| crystal | system | functional | remark | harmonic vibrational frequency (intensity-weighted average) [cm⁻¹] |
|---|---|---|---|---|
| (101)-oriented alpha-cristobalite SiO2 with 4.9 Q3 Si-OH surface sites per nm² | band of the bend of CH bonded to two C and Ir (the 2nd highest in wavenumber of 8 such; 2 modes per cell) at the reacting site after the step O-H* + Ir(EtCp)(cod) → O-Ir(cod)* + EtCpH (cod = 1,5-cyclooctadiene), cell area 1.6 nm² | rev-vdW-DF2 | such values missed their lab check in r2SCAN+rVV10; the product may have lower forms | 1341 |